Computed values

## wurtzite CdS (P63mc)
hybrid DFT (HSE06) results
calculated Eg: 2.2 eV
experimental value: band gap 2.42 eV (hexagonal)

## Rh (Fm-3m)
DFT (PBE) results
DOS near EF (about ±0.2 eV): 1.290 states/eV per atom
mean magnitude of the group velocity on the Fermi surface: 6.135 10⁵ m/s

## In2AlBP4 (Cm)
hybrid DFT (HSE06) results
calculated Eg: 1.0 eV

## TiGeSi (F222), Al substituting for Si, 1 in 12
DFT (r2SCAN) results
DOS near EF (about ±0.4 eV): 0.368 states/eV per atom